Computed values

ScNiSn (P-62m), (10-10) surface, 6.2 Å film by DFT-PBEsol → surface energy 1.6 J m⁻²